Calculated properties

We ran DFT (PBE) on Li2NbO6Ta [R3, #146] (+3% uniaxial strain along [1-100]) (remark: doubtful) and found that its hole effective mass (harmonic mean over directions) is 1.998 mₑ. When Cl6InK3 [Fm-3m, #225] (at 1.5 GPa) is calculated with DFT (PBEsol) (remark: doubtful), the hole effective mass (harmonic mean over directions) is 1.875 mₑ.